DFT results

PET-OMat-S (machine-learned potential) run on Au4Cu3Ni2Sn3 (space group No. 156) (remark: without LO-TO splitting) finished: top optical phonon = 205 cm-1